First-principles data

the reactant complex of the gas-phase protolysis TiCpCl3 + N2H4 → Ti(NH2NH)CpCl2 + HCl, singlet
functional: ωB97X-D3(BJ)
H-Cl bond distance (bond that forms during the reaction): 2.48 angstrom
Mayer bond index of the H-Cl bond that the reaction creates: 0.03

the transition state of the gas-phase protolysis YCl3 + HCOOH → Y(HCOO)Cl2 + HCl, singlet path
functional: ωB97X-D3(BJ)
H-Cl distance (forming bond): 1.39 angstrom
H–Cl Mayer bond order (forming bond): 0.72

MoOCl3·(CH3)3CNH2 reactant complex preceding gas-phase protolysis to MoO((CH3)3CNH)Cl2 + HCl, calculated as a doublet
functional: ωB97X-D3(BJ)
H-Cl bond distance (bond that forms during the reaction): 2.52 angstrom
Mayer bond index of the H-Cl bond that the reaction creates: 0.03

transition state for protolytic elimination of HCl from PtCl2(CO)2 + CH3C(O)OH to form Pt(CH3C(O)O)Cl(CO)2 in the gas phase, reaction step 2 of 2 on the singlet potential energy surface
functional: ωB97X-D3(BJ)
H-Cl bond distance (bond that forms during the reaction): 1.53 angstrom
Mayer bond index of the H-Cl bond that the reaction creates: 0.57